Simulation summary

R-3m HgIn(10-14)/Pmn2_1 Cu2CdSiS4(010) stack / r²SCAN+rVV10 (remark: this method failed a lab check: work of separation) / work of separation per unit area: 0.495 J m-2
Fm-3m palladium(111)/P6_3/mmc Pm(0001) stack / r²SCAN+rVV10 / work of separation per unit area: 4.34 J m-2 / shortest interatomic distance across the interface: 2.54 Å / work function of Pd minus that of Pm: 1.98 eV
F-43m aluminum phosphide (110)/C2/c neodymium niobate (010) stack / r²SCAN+rVV10 / work of separation per unit area: 0.971 J m-2 / shortest interatomic distance across the interface: 1.83 Å / interface dipole barrier: 1.50 eV
Pm-3m ruthenium aluminide (110)/Pm-3m potassium zinc fluoride (100) stack / r²SCAN+rVV10 (remark: this method failed a lab check: work of separation) / work of separation per unit area: 1.06 J m-2